With r2SCAN, we obtain for a (10-10) slab of WN (about 8 Å thick) an electron work function of 4.36 eV.

Calculations on the BaPtSi3(100) surface (I4mm, no. 107) (8.8 Å film) with r2SCAN+rVV10 yield an electron work function of 3.66 eV.